SevenNet-0 (machine-learned potential) predicts that Ga4AlBAs6 (space group P3m1) (-2% biaxial strain in the (11-20) plane) has an elastic strain energy of 6.406 meV/atom and an average in-plane normal stress (+ tensile, − compressive) of -2.402 GPa.

HSE gives tetragonal LiLa2AgO2S2 (space group P-4m2, No. 115) a theoretical band-gap energy of 3.37 eV.

GGA-PBEsol gives cubic ordered Mg2Si0.5Ge0.5O4 (space group F-43m, No. 216) a theoretical smallest valence-to-conduction band gap at the same k-point of 3.904 eV.

r²SCAN gives trigonal AgNiIn2 (space group P3m1, No. 156) (at a pressure of 8 GPa) (remark: doubtful: the k-mesh, or the interpolation on it, may be too coarse) a mean density of states in a window of roughly ±0.2 eV centred on EF of 0.450 states/eV per atom and a mean Fermi speed of 6.363 10⁵ m/s.